compound & symmetry & system & method & remark & result \\
\hline
(11$\bar{2}$0) GaZnAg$_{2}$Sc$_{4}$ surface & R$\bar{3}$m, No. 166 & film 4.7 angstroms in thickness & HISS & - & density of states within about 0.2 eV of the Fermi energy 0.631 states/eV per atom \\
NaSrLaF6 & P3 & neutral F vacancy (next to 8 F, 2 La, 1 Na and 1 Sr), 27-atom cell & TASK & - & total magnetization of the cell 0.999 Bohr magnetons; highest spin magnetic moment among all atomic sites 0.115 Bohr magnetons \\
ordered Zr$_{0.5}$Ti$_{0.5}$Te$_{0.5}$SeS$_{0.5}$ & P2/m, No. 10 & - & rev-vdW-DF2 & - & ΔE$_{f}$ -1.2 eV/atom \\
G-phase Al$_{16}$Co$_{7}$Ti$_{6}$ & - & - & WC & - & density of states within about 0.4 eV of the Fermi energy 0.741 states/eV per atom \\
(11$\bar{2}$0) ZnCo$_{3}$ surface & P$\bar{6}$m2, No. 187 & film 5.0 angstroms in thickness & HSE12s & - & calculated electronic band gap 0.0 eV \\
VMoSe$_{2}$Te$_{2}$ & Pm, No. 6 & free-standing 2D crystal, 1-layer & rVV10 & doubtful & work function Φ 5.5 eV \\
Ga$_{3}$Zn$_{4}$Ba$_{2}$Ge & C222, No. 21 & neutral Ga vacancy defect (VGa) (5-fold site), supercell size: 30 atoms & DFT-PBEsol & - & density of states within about 0.4 eV of the Fermi energy 0.460 states/eV per atom \\
Cd6Se5Te & P31m & - & DFT-r2SCAN & - & ΔE$_{f}$ -0.7 eV/atom \\
Ti$_{2}$O$_{3}$ & Immm, No. 71 & - & DFT-r2SCAN & - & density of states within about 0.4 eV of the Fermi energy 0.502 states/eV per atom \\
Al$_{3}$Ti$_{2}$Zr$_{3}$ & C2, No. 5 & - & DFT-r2SCAN & - & mass density 4.986 g/cm3; ⟨d$_{NN}$⟩ 2.916 Å; lattice parameter a 6.104 Å; b lattice parameter 12.23 Å; c 5.041 Å; interaxial angle β in the conventional cell 127.2 ° \\
SnMnAg$_{2}$Br$_{6}$ & R$\bar{3}$, No. 148 & - & DD-r2SCANH & - & highest spin magnetic moment among all atomic sites 4.551 Bohr magnetons \\
ordered Sn$_{1.25}$Ge$_{0.25}$Si$_{1.5}$C & Fmm2, No. 42 & - & DFT-r2SCAN & - & ΔE$_{f}$ 0.6 eV/atom \\